DFT results

Calculations on GeSiO4 in C2221 with LDA yield a VRH shear modulus G of 29.60 GPa and an E<sub>Hill</sub> of 60.80 GPa.
Calculations on orthorhombic Al<sub>4</sub>P<sub>2</sub>AsSb in Pmm2 with PET-MAD-S 1.6+D3(BJ) (machine-learned potential) yield a VRH shear modulus G of 39.06 GPa, an E<sub>Hill</sub> of 98.61 GPa, a largest normal-mode wavenumber at the simulation cell's Brillouin-zone center of 406.9 1/cm, a Poisson's ratio ν<sub>H</sub> in the Hill approximation of 0.262, an empirical Vickers hardness estimate of 5.898 GPa and a longitudinal sound speed in the polycrystalline material of 6.030 km s⁻¹.
With PET-OMat-S (machine-learned potential), we obtain for tetragonal BaCoNiAs<sub>2</sub> in I-4m2 a VRH shear modulus G of 27.46 GPa, an E<sub>Hill</sub> of 72.06 GPa, a single-crystal elastic constant C11 of 119.4 GPa, a single-crystal elastic constant C12 of 27.25 GPa, a single-crystal elastic constant C13 of 52.12 GPa and a single-crystal elastic constant C33 of 76.28 GPa.
Calculations on bct Si in I4/mmm with GFN1-xTB (tight binding) yield a VRH shear modulus G of 34.81 GPa, an E<sub>Hill</sub> of 90.85 GPa, a single-crystal elastic constant C11 of 120.8 GPa, a single-crystal elastic constant C12 of 52.87 GPa, a single-crystal elastic constant C13 of 49.50 GPa and a single-crystal elastic constant C33 of 157.1 GPa. In the lab, Si (Fd-3m) shows a shear modulus of 66.7 GPa (298 K, Voigt-Reuss-Hill average) and a Young's modulus of 179 GPa (single crystal, 298 K, whisker).
With PET-OMAD-S (machine-learned potential), we obtain for tetragonal AlIn<sub>2</sub>Ga<sub>2</sub>P<sub>5</sub> in I-4m2 a VRH shear modulus G of 36.77 GPa, an E<sub>Hill</sub> of 94.50 GPa, a single-crystal elastic constant C11 of 130.8 GPa, a single-crystal elastic constant C12 of 32.11 GPa, a single-crystal elastic constant C13 of 56.67 GPa and a single-crystal elastic constant C33 of 107.1 GPa.
With MACE-MPA-0 (machine-learned potential), we obtain for Ga2AlInO6 in No. 146 a VRH shear modulus G of 82.62 GPa, an E<sub>Hill</sub> of 215.9 GPa, a single-crystal elastic constant C11 of 331.9 GPa, a single-crystal elastic constant C12 of 152.4 GPa, a single-crystal elastic constant C13 of 108.3 GPa and a single-crystal elastic constant C33 of 285.4 GPa.
Calculations on tetragonal AlInP<sub>2</sub> in P-4m2 with GFN1-xTB (tight binding) yield a VRH shear modulus G of 28.50 GPa, an E<sub>Hill</sub> of 75.29 GPa, an InP–AlP mixing energy (F-43m endmembers as reference) of -192.9 meV atom⁻¹, a Poisson's ratio ν<sub>H</sub> in the Hill approximation of 0.321, a longitudinal sound speed in the polycrystalline material of 5.508 km s⁻¹ and an isotropic aggregate V<sub>S</sub> of 2.829 km s⁻¹.
Calculations on MgCdCl4 in C2/m with SevenNet-l3i5+D3(BJ) (machine-learned potential) yield a VRH shear modulus G of 11.26 GPa, an E<sub>Hill</sub> of 28.69 GPa and a Poisson's ratio ν<sub>H</sub> in the Hill approximation of 0.274.
With MACE-MPA-0 (machine-learned potential), we obtain for YScAl4N6 in Cm a VRH shear modulus G of 104.3 GPa, an E<sub>Hill</sub> of 265.0 GPa, a largest normal-mode wavenumber at the simulation cell's Brillouin-zone center of 723.2 1/cm, an YSc<sub>5</sub>N<sub>6</sub>–YAl<sub>5</sub>N<sub>6</sub> mixing energy (C2/m endmembers as reference) of 71.29 meV atom⁻¹, a Poisson's ratio ν<sub>H</sub> in the Hill approximation of 0.270 and a longitudinal sound speed in the polycrystalline material of 8.662 km s⁻¹.
With PET-OMat-S (machine-learned potential), we obtain for tetragonal Co<sub>2</sub>PtAl in I4/mmm a VRH shear modulus G of 57.32 GPa, an E<sub>Hill</sub> of 154.2 GPa, a single-crystal elastic constant C11 of 240.7 GPa, a single-crystal elastic constant C12 of 183.4 GPa, a single-crystal elastic constant C13 of 138.7 GPa and a single-crystal elastic constant C33 of 165.7 GPa.
Calculations on trigonal WSiC<sub>2</sub> in P3m1 with PET-OMat-S (machine-learned potential) yield a VRH shear modulus G of 87.55 GPa, an E<sub>Hill</sub> of 231.8 GPa, a single-crystal elastic constant C11 of 344.6 GPa, a single-crystal elastic constant C12 of 123.7 GPa, a single-crystal elastic constant C13 of 149.7 GPa and a single-crystal elastic constant C33 of 469.9 GPa.
Calculations on monoclinic Si<sub>8</sub>Ge<sub>6</sub>SnC in Cm with PET-OMAD-S (machine-learned potential) yield a VRH shear modulus G of 47.82 GPa, an E<sub>Hill</sub> of 120.1 GPa, a largest normal-mode wavenumber at the simulation cell's Brillouin-zone center of 604.0 1/cm and a Si<sub>4</sub>Ge<sub>3</sub>Sn–Si<sub>4</sub>Ge<sub>3</sub>C mixing energy (Pm endmembers as reference) of 13.79 meV atom⁻¹.